First-principles data

Co4PtMn3 in No. 160 by r2SCAN => net moment 2.4 μB per atom